DFT results

According to r2SCAN meta-GGA, HfSc8Ge3N3 in Cm (mid pair) has a shortest Hf–Hf distance of 4.107 angstrom.

According to r2SCAN meta-GGA, Hf2W10Mo9C21 in P-62m (far pair) has a shortest Hf–Hf distance of 5.665 angstrom.

At the r2SCAN meta-GGA level, Hf2Nb16C15 in P1 (two widely spaced dopants) shows a shortest Hf–Hf distance of 5.429 angstrom.